Simulation summary

ReFeIr$_{2}$ (P4/mmm) by r2SCAN => crystal density 18.72 g/cm³, decomposition energy (negative if stable) 80 meV per atom, cohesive energy E$_{c}$ 6.74 eV/atom, density of states at the Fermi level 0.63 per eV per atom
Co9 Nd1 Si4 (I4/mcm) by r2SCAN => crystal density 7.63 g/cm³, decomposition energy (negative if stable) -6 meV per atom, density of states at the Fermi level 0.38 per eV per atom
Mg$_{2}$Zr$_{3}$Zn$_{2}$ (I4/mmm) by r2SCAN => crystal density 5.39 g/cm³, decomposition energy (negative if stable) 27 meV per atom, cohesive energy E$_{c}$ 3.51 eV/atom, density of states at the Fermi level 0.55 per eV per atom
TlScO$_{2}$(OH)$_{2}$ (Pm) by r²SCAN+rVV10 => crystal density 5.76 g/cm³, decomposition energy (negative if stable) 74 meV per atom, cohesive energy E$_{c}$ 4.66 eV/atom
CsK3Mg4F12 (Cmcm) by r2SCAN => crystal density 3.54 g/cm³, decomposition energy (negative if stable) 17 meV per atom, cohesive energy E$_{c}$ 4.57 eV/atom
CdBe$_{31}$Te$_{32}$ (P$\bar{4}$3m) by r2SCAN => crystal density 5.04 g/cm³, decomposition energy (negative if stable) 8 meV per atom, cohesive energy E$_{c}$ 3.45 eV/atom
K$_{2}$MgO$_{2}$ (Ibam) by r2SCAN => crystal density 2.65 g/cm³, decomposition energy (negative if stable) 11 meV per atom, cohesive energy E$_{c}$ 3.71 eV/atom
VP$_{2}$O$_{7}$ (C2/c) by r2SCAN => crystal density 3.09 g/cm³, decomposition energy (negative if stable) 17 meV per atom, cohesive energy E$_{c}$ 5.55 eV/atom
Mn$_{2}$Fe$_{7}$Si$_{3}$ (P3m1) by r2SCAN => crystal density 7.20 g/cm³, decomposition energy (negative if stable) 59 meV per atom, cohesive energy E$_{c}$ 4.62 eV/atom, density of states at the Fermi level 0.54 per eV per atom
LiTiP$_{2}$O$_{7}$ (P2$_{1}$) by r²SCAN+U => crystal density 2.83 g/cm³, decomposition energy (negative if stable) -5 meV per atom
Be4Te3Se (I-42m) by r2SCAN => crystal density 4.88 g/cm³, decomposition energy (negative if stable) 22 meV per atom, cohesive energy E$_{c}$ 3.63 eV/atom
Ru$_{2}$PS$_{3}$ (P2$_{1}$) by PBEsol => crystal density 6.22 g/cm³, decomposition energy (negative if stable) 142 meV per atom, density of states at the Fermi level 0.47 per eV per atom
CaMo$_{3}$S$_{4}$ (P$\bar{1}$) by r2SCAN => crystal density 4.67 g/cm³, decomposition energy (negative if stable) 28 meV per atom, cohesive energy E$_{c}$ 5.00 eV/atom
CuCrO$_{4}$ (P$\bar{1}$) by r²SCAN+U+rVV10 => crystal density 4.06 g/cm³, decomposition energy (negative if stable) 17 meV per atom
fluorite-type PtGa2 (Fm-3m) by r2SCAN => crystal density 10.63 g/cm³, cohesive energy E$_{c}$ 4.42 eV/atom, density of states at the Fermi level 0.356 per eV per atom
Ti$_{3}$Al$_{2}$N$_{2}$ (R$\bar{3}$m) by r²SCAN+rVV10 => crystal density 4.24 g/cm³, decomposition energy (negative if stable) 90 meV per atom, cohesive energy E$_{c}$ 5.85 eV/atom, density of states at the Fermi level 0.56 per eV per atom